Computed values

Crystal; Space group; System; Functional; Remark; Result
Mo3 V1 (110) surface; Fm-3m; film thickness 6.5 Å; HISS; doubtful: it includes the strain energy of another functional's geometry; specific surface energy 3.61 J m-2
Fe3 O4; Amm2; substitutional Bi impurity at the Fe site (BiFe) (site 1 of 2), 1 out of 18; DFT-r2SCAN; -; "density of states N(E) averaged over approximately E_F ± 0.4 eV 0.238 states/eV per atom; spin polarisation in the vicinity of the Fermi level -10.05 %; M_tot per cell 5.001 Bohr magnetons; largest on-site spin moment 3.904 Bohr magnetons"
Ga2 N1 V3; P4_132; -; PET-MAD-S 1.6 (machine-learned potential); -; heat of formation -0.70 eV atom⁻¹
Rh2O3; Pbcn; (010) surface, 7.7 Å film; HSE12; -; valence band maximum below the vacuum level 6.23 eV
K2 Pd3 Te4; Fmmm; -; DFT-PBEsol; -; V/N 28.9 A^3/atom
Cr1 F4 Sr1; I4/mcm; -; LDA+U; -; "calculated largest gap near E_F 3.317 eV; calculated energy separation between the highest filled and lowest empty states 3.317 eV"
F3 In1 K1; R-3; -; N12; -; V/N 18.6 A^3/atom
Ag1 Cd2 Cu3 Ge2 S4 Se4; C2; -; DFT-r2SCAN; -; V/N 22.1 A^3/atom